DFT results

optB88-vdW//rev-vdW-DF2 gives Si2H6 adsorbed on Mo(110) precovered with 7.1 F per nm² (1.12 nm² cell) (remark: the same calculation in rev-vdW-DF2 missed its lab check on clean surfaces; the layer rearranges into a higher form than its reference, and a lower one may exist; an adsorbate has partly split; an adsorbed state may be short-lived; it may split as it lands) an adsorption energy (negative if bound) of -3.13 eV. PBEsol gives amorphous Ni5Al3 (melt-quenched, begun with parallel moments) (remark: a learned potential made the glass) a rough share of the projected density of states at the Fermi level (on Ni) of 95 % and a rough share of the projected density of states at the Fermi level (on Al) of 5 %.